First-principles data

[HSE06 hybrid DFT] wurtzite AlN (P63mc), Ca on Al's site next to interstitial H, charge +1, spin 1/2, about C1 symmetry, nucleus: N with 4 Al at 1.85 to 1.90 Å, 2.82 Å from the atom with the most spin: isotropic part of the nitrogen-14 hyperfine tensor = 3.24 MHz, dipolar hyperfine coupling T of ¹⁴N (A∥ = A_iso + 2T) = 3.22 MHz, quadrupolar coupling constant C_Q for nitrogen-14 = 0.15 MHz, η = 0.65, spin-up minus spin-down electron count in the atom's Voronoi cell = 0.056 electrons, N_s↑ − N_s↓ in the atom's PAW sphere = 0.002 electrons